rev-vdW-DF2 predicts that the reaction MoH2Cp2* → MoHCp2* + H* on Mo(110) precovered with 11.4 H per nm² (1.75 nm² cell) has an absolute value of the transition-state imaginary frequency, frozen slab of 344 cm^-1 and a q_Bader(ads) at the TS of -1.21 e.